Simulation summary

ZnIn<sub>2</sub>Se<sub>2</sub>S<sub>2</sub> (space group C2, monoclinic) was studied in r²SCAN+rVV10 and r²SCAN (remark: signs depend on the cell's orientation), where its piezoelectric strain coefficient (d14) equals -1.7 pC/N, its piezoelectric strain coefficient (d16) equals -8.9 pC/N, its piezoelectric strain coefficient (d21) equals -3.9 pC/N, its piezoelectric strain coefficient (d22) equals -0.8 pC/N, its piezoelectric strain coefficient (d23) equals 4.8 pC/N and its piezoelectric strain coefficient (d25) equals -4.0 pC/N. BaGaPO (space group P3m1) (at 300 K) was studied in r2SCAN, where its lattice thermal conductivity equals 5.1 W/(m K), its isotopically pure lattice thermal conductivity equals 5.1 W/(m K), its lattice thermal conductivity in 100 nm grains equals 3.4 W/(m K), its lattice thermal diffusivity equals 3.0 mm²/s, its isochoric heat capacity equals 1.69 MJ/(m³ K) and its heat capacity weighted anharmonic linewidth percent of frequency equals 2.1. Within r²SCAN+rVV10, Ba<sub>4</sub>In<sub>2</sub>Te<sub>2</sub>Se<sub>5</sub> (space group P4/mbm, tetragonal) (300 K) is found to have a frequency below which heat is carried (50%) of 30 cm-1 and a frequency below which heat is carried (90%) of 74 cm-1. Within r2SCAN, Ag<sub>9</sub>ZnIn<sub>2</sub> (space group P4/mmm, tetragonal) is found to have a plasma energy (a) of 8.0 eV and a plasma energy (c) of 7.0 eV.